First-principles data

Compound & Symmetry & Method & Result \\
\hline
Sr2CaAl2Ge2 & Immm & r2SCAN & second-order elastic constant C11 120 GPa; second-order elastic constant C12 17.7 GPa; second-order elastic constant C13 21.7 GPa; second-order elastic constant C22 75.4 GPa; second-order elastic constant C23 22.6 GPa; second-order elastic constant C33 91.7 GPa \\
Ti3VRu4 & Pmmm & r2SCAN & second-order elastic constant C44 144 GPa; second-order elastic constant C55 94.7 GPa; second-order elastic constant C66 96.0 GPa \\
La-Ga-Al compound La2Ga3Al & Fmmm, #69 & r2SCAN & second-order elastic constant C11 162 GPa; second-order elastic constant C12 34.7 GPa; second-order elastic constant C13 38.5 GPa; second-order elastic constant C22 110 GPa; second-order elastic constant C23 34.9 GPa; second-order elastic constant C33 163 GPa \\
YIr6Ge4 (yttrium iridium germanide) & P-6m2, #187 & r2SCAN & second-order elastic constant C11 364 GPa; second-order elastic constant C12 176 GPa; second-order elastic constant C13 172 GPa; second-order elastic constant C33 341 GPa; second-order elastic constant C44 95.2 GPa \\